{"formula": "MgOs2Si2", "sg": "I4/mmm, no. 139", "xc": "r2SCAN", "net magnetic moment μ [μB per atom]": 0.0}
{"formula": "HfCu2P2", "sg": "P-3m1, no. 164", "xc": "r2SCAN", "mean atomic volume [A^3/atom]": 15}